SbTaO$_4$ [No. 36] | PET-OMAD-S (machine-learned potential) | lowest optical phonon at the zone centre (negative if imaginary): 50.12 cm⁻¹
C$_3$H$_{20}$N$_4$O$_{10}$ [No. 42], at p = 4 GPa | r²SCAN+D3(BJ) | lowest optical phonon at the zone centre (negative if imaginary): 66.55 cm⁻¹
Zr$_3$WSe$_8$ [No. 166] | rVV10 | lowest optical phonon at the zone centre (negative if imaginary): 57.81 cm⁻¹
Au4Cu3Li [I4/mmm] | MACE-MPA-0 (machine-learned potential) | lowest optical phonon at the zone centre (negative if imaginary): 64.79 cm⁻¹
RbF$_5$ [No. 141] | PET-MAD-S 1.6 (machine-learned potential) (remark: doubtful: it relaxed to a cell whose proportions differ from the given one's by over 8%) | lowest optical phonon at the zone centre (negative if imaginary): -310.9 cm⁻¹
Ti$_2$Mo$_2$AgCu$_3$ [No. 99] | PET-OMat-S (machine-learned potential) | lowest optical phonon at the zone centre (negative if imaginary): 23.70 cm⁻¹
ScPt5P [P4/mmm] | MACE-MPA-0 (machine-learned potential) | lowest optical phonon at the zone centre (negative if imaginary): 71.63 cm⁻¹
PbCdSSe [R-3m] | PET-MAD-S 1.6 (machine-learned potential) | lowest optical phonon at the zone centre (negative if imaginary): 40.57 cm⁻¹
RbMgAuTe$_2$ [No. 67] | PET-MAD-S 1.6 (machine-learned potential) | lowest optical phonon at the zone centre (negative if imaginary): 20.44 cm⁻¹
BaMgInGa2 [F222] | PET-OMat-S (machine-learned potential) | lowest optical phonon at the zone centre (negative if imaginary): 59.32 cm⁻¹
LiAg$_2$TlSe$_2$ [No. 164] | PET-OMat-S (machine-learned potential) | lowest optical phonon at the zone centre (negative if imaginary): 25.34 cm⁻¹
FeCo2Ga [P4/mmm] | SevenNet-0 (machine-learned potential) | lowest optical phonon at the zone centre (negative if imaginary): 93.08 cm⁻¹
AlB2-type magnesium diboride | DFT (LDA) | lowest optical phonon at the zone centre (negative if imaginary): 357.9 cm⁻¹
Pb2Mg2SSe3 [P4mm] | BEEF-vdW | lowest optical phonon at the zone centre (negative if imaginary): -90.67 cm⁻¹
Na$_5$HF$_4$ [No. 12] | PET-MAD-S 1.6 (machine-learned potential) | lowest optical phonon at the zone centre (negative if imaginary): 128.2 cm⁻¹
Zn3Hg2S4Se [I-4m2] | Stillinger-Weber (force field) | lowest optical phonon at the zone centre (negative if imaginary): 43.39 cm⁻¹
CsRbPdGe$_2$ [No. 187] | DFT (LDA) | lowest optical phonon at the zone centre (negative if imaginary): 15.20 cm⁻¹
CaAl$_2$Te$_4$ [No. 111] | DFT (LDA) | lowest optical phonon at the zone centre (negative if imaginary): 45.28 cm⁻¹ | mean electronic relative permittivity: 6.402 | long-wavelength refractive index (mean over directions): 2.530
MgZn$_5$S$_6$ [No. 21] | PET-MAD-S 1.6 (machine-learned potential) | lowest optical phonon at the zone centre (negative if imaginary): 88.29 cm⁻¹
RuCu8 [I4/mmm] | MACE-MPA-0 (machine-learned potential) | lowest optical phonon at the zone centre (negative if imaginary): 122.5 cm⁻¹
IrCu$_3$Al$_3$ [No. 160] | SevenNet-l3i5 (machine-learned potential) | lowest optical phonon at the zone centre (negative if imaginary): 51.94 cm⁻¹
Sc$_4$ZrAu [No. 123] | DFT-HSE06 | lowest optical phonon at the zone centre (negative if imaginary): 50.88 cm⁻¹
Cs2SeO3 [P321] | DFT-PBEsol | lowest optical phonon at the zone centre (negative if imaginary): -27.81 cm⁻¹ | mean electronic relative permittivity: 2.878 | long-wavelength refractive index (mean over directions): 1.696 | birefringence (extraordinary less ordinary index): -0.058
W$_8$Pt [No. 139] | DFT-PBEsol | lowest optical phonon at the zone centre (negative if imaginary): 58.35 cm⁻¹
Ta$_2$In$_3$ [No. 83] | DFT-PBEsol | lowest optical phonon at the zone centre (negative if imaginary): 73.83 cm⁻¹
CoNi$_2$Ge [No. 123] | DFT-PBEsol | lowest optical phonon at the zone centre (negative if imaginary): 172.1 cm⁻¹
Zr$_3$GaN [No. 63] | PET-OMAD-S (machine-learned potential) | lowest optical phonon at the zone centre (negative if imaginary): 101.5 cm⁻¹
caesium diuranate [No. 12], +0.75% isotropic strain within the (001) plane | DFT-r2SCAN | lowest optical phonon at the zone centre (negative if imaginary): 42.69 cm⁻¹ | mean electronic relative permittivity: 3.703 | long-wavelength refractive index (mean over directions): 1.924
Mn$_5$Pt [No. 12] | PET-OMat-S (machine-learned potential) | lowest optical phonon at the zone centre (negative if imaginary): 120.1 cm⁻¹
CrCo$_3$ [No. 59] | DFT-r2SCAN (remark: doubtful) | lowest optical phonon at the zone centre (negative if imaginary): 139.2 cm⁻¹
B$_4$NP$_2$As [No. 156] | GFN1-xTB (tight binding) | lowest optical phonon at the zone centre (negative if imaginary): 122.7 cm⁻¹
UNi$_5$ [No. 216], +2% isotropic strain within the (001) plane | MACE-MPA-0 (machine-learned potential) | lowest optical phonon at the zone centre (negative if imaginary): 59.17 cm⁻¹